r²SCAN, with independent particles gives Ba3MgAu3 (space group #12) a film extinction coefficient at 193 nm of 1.38 and a real part of the film's complex refractive index at 193 nm of 0.89.
DFT-r2SCAN gives the (001) surface of Sr3Sc2Ir2O12 (space group P42/n) an E_surf of 1.23 J/m².